Simulation summary

Formula & Symmetry & Functional & Result \\
\hline
Mn2NbGa & P4/mmm, No. 123 & DFT-r2SCAN & unscreened Drude ħω_p 2.82 eV; smallest principal Drude plasma energy ħω_p 1.52 eV; lowest plasmon energy 18.53 eV; solar absorptance αs (opaque) 47 %; fraction of daylight transmitted by a 10-nm-thick film 19 %; bandwidth of hyperbolic dispersion 0.00 eV \\
Hf3Rh & P4/mmm & DFT-r2SCAN & unscreened Drude ħω_p 4.23 eV; smallest principal Drude plasma energy ħω_p 3.92 eV; lowest plasmon energy 17.31 eV; plasmonic quality factor −ε1/ε2 at 633 nm 0.05; solar absorptance αs (opaque) 40 %; fraction of daylight transmitted by a 10-nm-thick film 22 % \\
Rh14CuZn & P4/mmm, No. 123 & DFT-r2SCAN & unscreened Drude ħω_p 5.03 eV; smallest principal Drude plasma energy ħω_p 4.02 eV; lowest plasmon energy 8.73 eV; plasmonic quality factor −ε1/ε2 at 633 nm 1.2; solar absorptance αs (opaque) 19 %; fraction of daylight transmitted by a 10-nm-thick film 12 % \\
Zr4GaAlC2 & P-6m2, No. 187 & DFT-r2SCAN & unscreened Drude ħω_p 3.88 eV; smallest principal Drude plasma energy ħω_p 1.82 eV; lowest plasmon energy 16.52 eV; solar absorptance αs (opaque) 49 %; fraction of daylight transmitted by a 10-nm-thick film 31 %; bandwidth of hyperbolic dispersion 0.00 eV \\
ScZrC & C2/m, No. 12 & DFT-r2SCAN & unscreened Drude ħω_p 3.07 eV; smallest principal Drude plasma energy ħω_p 1.76 eV; lowest plasmon energy 15.46 eV; solar absorptance αs (opaque) 53 %; fraction of daylight transmitted by a 10-nm-thick film 45 %; bandwidth of hyperbolic dispersion 0.00 eV \\
Y4Co3Ge8 & Pmm2, No. 25 & DFT-r2SCAN & unscreened Drude ħω_p 3.79 eV; smallest principal Drude plasma energy ħω_p 1.53 eV; lowest plasmon energy 16.39 eV; solar absorptance αs (opaque) 48 %; fraction of daylight transmitted by a 10-nm-thick film 29 %; bandwidth of hyperbolic dispersion 0.00 eV \\
LiSc2SnO & P4/mmm & DFT-r2SCAN & unscreened Drude ħω_p 2.94 eV; smallest principal Drude plasma energy ħω_p 2.83 eV; lowest plasmon energy 8.62 eV; solar absorptance αs (opaque) 59 %; fraction of daylight transmitted by a 10-nm-thick film 36 %; bandwidth of hyperbolic dispersion 0.00 eV \\
Ni5GaP & P4/mmm, No. 123 & DFT-r2SCAN & unscreened Drude ħω_p 2.84 eV; smallest principal Drude plasma energy ħω_p 2.66 eV; lowest plasmon energy 18.96 eV; plasmonic quality factor −ε1/ε2 at 633 nm 0.39; solar absorptance αs (opaque) 35 %; fraction of daylight transmitted by a 10-nm-thick film 23 % \\
YScMo2 & P4mm, No. 99 & DFT-r2SCAN & unscreened Drude ħω_p 3.84 eV; smallest principal Drude plasma energy ħω_p 3.03 eV; lowest plasmon energy 11.63 eV; solar absorptance αs (opaque) 40 %; fraction of daylight transmitted by a 10-nm-thick film 21 %; bandwidth of hyperbolic dispersion 0.00 eV \\
Sc4Pt2CuAu & R-3m, No. 166 & DFT-r2SCAN & unscreened Drude ħω_p 4.82 eV; lowest plasmon energy 12.28 eV; plasmonic quality factor −ε1/ε2 at 633 nm 0.79; solar absorptance αs (opaque) 38 %; fraction of daylight transmitted by a 10-nm-thick film 60 %; bandwidth of hyperbolic dispersion 0.00 eV \\
AgGa2Al & R3m, No. 160 & DFT-r2SCAN & unscreened Drude ħω_p 9.06 eV; smallest principal Drude plasma energy ħω_p 8.03 eV; lowest plasmon energy 13.10 eV; plasmonic quality factor −ε1/ε2 at 633 nm 1.5; solar absorptance αs (opaque) 15 %; fraction of daylight transmitted by a 10-nm-thick film 11 % \\
Zr6AuSb2 & P-62m, No. 189 & DFT-r2SCAN & unscreened Drude ħω_p 2.90 eV; smallest principal Drude plasma energy ħω_p 1.57 eV; lowest plasmon energy 16.26 eV; solar absorptance αs (opaque) 45 %; fraction of daylight transmitted by a 10-nm-thick film 23 %; bandwidth of hyperbolic dispersion 0.00 eV \\
Ca2Au3In4 & Pnma, No. 62 & DFT-r2SCAN & unscreened Drude ħω_p 3.41 eV; smallest principal Drude plasma energy ħω_p 2.94 eV; lowest plasmon energy 10.99 eV; plasmonic quality factor −ε1/ε2 at 633 nm 0.25; solar absorptance αs (opaque) 35 %; fraction of daylight transmitted by a 10-nm-thick film 21 % \\
Hf2CuGa2 & C2/m, No. 12 & DFT-r2SCAN & unscreened Drude ħω_p 3.53 eV; smallest principal Drude plasma energy ħω_p 3.15 eV; lowest plasmon energy 16.38 eV; plasmonic quality factor −ε1/ε2 at 633 nm 0.05; solar absorptance αs (opaque) 46 %; fraction of daylight transmitted by a 10-nm-thick film 31 % \\
Sc4GaAsSe2 & P2/m, No. 10 & DFT-r2SCAN & unscreened Drude ħω_p 2.56 eV; smallest principal Drude plasma energy ħω_p 2.38 eV; lowest plasmon energy 17.47 eV; solar absorptance αs (opaque) 56 %; fraction of daylight transmitted by a 10-nm-thick film 40 %; bandwidth of hyperbolic dispersion 0.00 eV \\
SrZnSi2 & Cmcm & DFT-r2SCAN & unscreened Drude ħω_p 4.71 eV; smallest principal Drude plasma energy ħω_p 2.08 eV; lowest plasmon energy 13.71 eV; solar absorptance αs (opaque) 44 %; fraction of daylight transmitted by a 10-nm-thick film 33 %; bandwidth of hyperbolic dispersion 0.67 eV \\
Ti4CuAuN2 & P-6m2, No. 187 & DFT-r2SCAN & unscreened Drude ħω_p 2.79 eV; smallest principal Drude plasma energy ħω_p 1.59 eV; lowest plasmon energy 13.29 eV; solar absorptance αs (opaque) 42 %; fraction of daylight transmitted by a 10-nm-thick film 24 %; bandwidth of hyperbolic dispersion 0.00 eV \\
Rh2PdIn3 & P4/mmm, No. 123 & DFT-r2SCAN & unscreened Drude ħω_p 5.16 eV; smallest principal Drude plasma energy ħω_p 4.68 eV; lowest plasmon energy 11.80 eV; plasmonic quality factor −ε1/ε2 at 633 nm 0.20; solar absorptance αs (opaque) 41 %; fraction of daylight transmitted by a 10-nm-thick film 40 % \\
Sr3Au4Sb4 & Immm, No. 71 & r²SCAN+rVV10 & unscreened Drude ħω_p 3.37 eV; smallest principal Drude plasma energy ħω_p 1.53 eV; lowest plasmon energy 11.80 eV; solar absorptance αs (opaque) 50 %; fraction of daylight transmitted by a 10-nm-thick film 28 %; bandwidth of hyperbolic dispersion 0.00 eV \\
V4MoRu & P4/mmm & DFT-r2SCAN & unscreened Drude ħω_p 5.71 eV; smallest principal Drude plasma energy ħω_p 4.77 eV; lowest plasmon energy 10.87 eV; solar absorptance αs (opaque) 35 %; fraction of daylight transmitted by a 10-nm-thick film 12 %; bandwidth of hyperbolic dispersion 0.00 eV \\
W7Mo & Im-3m, No. 229 & DFT-r2SCAN & unscreened Drude ħω_p 7.44 eV; lowest plasmon energy 15.72 eV; solar absorptance αs (opaque) 38 %; fraction of daylight transmitted by a 10-nm-thick film 17 %; mean imaginary part of the interband dielectric function from 800 to 2500 nm 21 \\
La3YRh8 & R3m, No. 160 & DFT-r2SCAN & unscreened Drude ħω_p 3.46 eV; smallest principal Drude plasma energy ħω_p 3.30 eV; lowest plasmon energy 10.17 eV; plasmonic quality factor −ε1/ε2 at 633 nm 0.41; solar absorptance αs (opaque) 36 %; fraction of daylight transmitted by a 10-nm-thick film 22 % \\
LaRh2SnAs & P4/nmm, No. 129 & DFT-r2SCAN & unscreened Drude ħω_p 3.56 eV; smallest principal Drude plasma energy ħω_p 3.03 eV; lowest plasmon energy 14.92 eV; solar absorptance αs (opaque) 47 %; fraction of daylight transmitted by a 10-nm-thick film 31 %; bandwidth of hyperbolic dispersion 0.00 eV \\
Ba2Sc2Bi2S & I4/mmm, No. 139 & r²SCAN+rVV10 & unscreened Drude ħω_p 2.08 eV; smallest principal Drude plasma energy ħω_p 1.53 eV; lowest plasmon energy 11.10 eV; solar absorptance αs (opaque) 63 %; fraction of daylight transmitted by a 10-nm-thick film 41 %; bandwidth of hyperbolic dispersion 0.00 eV \\